Simulation summary

Crystal	Symmetry	Theory	Magnetic moment [μB per atom]
ThAuIn	F-43m	DFT (r2SCAN)	0.00
Rb2Mg5B4N8	C2/c	DFT (r2SCAN)	0.00
hexagonal GeNb₃S₆	P6₃22	r2SCAN+rVV10	0.00
NaCl-type thorium monoselenide	-	r2SCAN+rVV10	0.00
rhombohedral Zn₂SiO₄ (zinc orthosilicate)	R3̄	DFT (r2SCAN)	0.00
hexagonal Pd₃Sc	P6₃/mmc	DFT (r2SCAN)	0.00
Ga8SbAs7	C2	DFT (r2SCAN)	0.00
trigonal Zr₅Cs₂N₆	P3̄	r2SCAN+rVV10	0.00